Simulation summary

| crystal | space group | system | functional | remark | energy relative to the P3m1 order with 20% unlike pairs [meV/atom] |
|---|---|---|---|---|---|
| Pt5S7Se3 | P3m1 | ordering with P3m1 symmetry, 10% of pairs unlike | DFT (PBE) | doubtful: it includes the strain energy of another functional's geometry | -0.535 |
| Hg4S2SeTe | P3m1 | ordering with P3m1 symmetry, 30% of pairs unlike | PW91 | doubtful: it includes the strain energy of another functional's geometry | 0.112 |
| InGa2BP4 | P3m1 | ordering with P3m1 symmetry, 40% of pairs unlike | PET-MAD-S 1.6 (machine-learned potential) | - | -1.706 |
| Cd2Hg3ZnTe6 | P3m1 | ordering with P3m1 symmetry, 40% of pairs unlike | DFT (PBEsol) | - | 0.884 |
| MgZn4O5 | P3m1 | ordering with P3m1 symmetry, 10% of pairs unlike | MACE-MPA-0 (machine-learned potential) | - | 1.195 |
| MgHgZn2S4 | P3m1 | ordering with P3m1 symmetry, 40% of pairs unlike | DFT (r2SCAN) | - | 1.093 |
| W2S3Te | P-3m1 | ordering with P3m1 symmetry, 5% of pairs unlike | DFT (LDA) | - | 4.954 |
| Zn4S2SeTe | P3m1 | ordering with P3m1 symmetry, 10% of pairs unlike | DFT (r2SCAN) | doubtful: it includes the strain energy of another functional's geometry | 0.045 |
| Ge2BiAsTe5 | P3m1 | ordering with P3m1 symmetry, 40% of pairs unlike | MACE-MPA-0 (machine-learned potential) | doubtful: it includes the strain energy of another functional's geometry | 0.004 |
| In4PAs2Sb | P3m1 | ordering with P3m1 symmetry, 40% of pairs unlike | DFT (PBEsol) | - | -0.424 |
| Cd2HgZnTe4 | P3m1 | ordering with P3m1 symmetry, 10% of pairs unlike | DFT (r2SCAN) | - | -0.418 |
| MgCdZn2S4 | P3m1 | P3m1 order with 30% unlike pairs | DFT (r2SCAN) | - | 2.489 |
| 1T-SnSSe | - | ordering with P3m1 symmetry, 50% of pairs unlike | LDA (VWN) | doubtful: it includes the strain energy of another functional's geometry | 2.287 |
| InVC2 | P3m1 | P3m1 order with 40% unlike pairs | SevenNet-l3i5 (machine-learned potential) | doubtful: a label or description may not fit the structure that was computed | 24.12 |
| Mg2CdZnO4 | P3m1 | P3m1 order with 40% unlike pairs | DFT (PBEsol) | doubtful: it includes the strain energy of another functional's geometry | -0.721 |
| Ge2SbAlTe5 | P3m1 | P3m1 order with 30% unlike pairs | DFT (LDA) | doubtful: it includes the strain energy of another functional's geometry | 7.105 |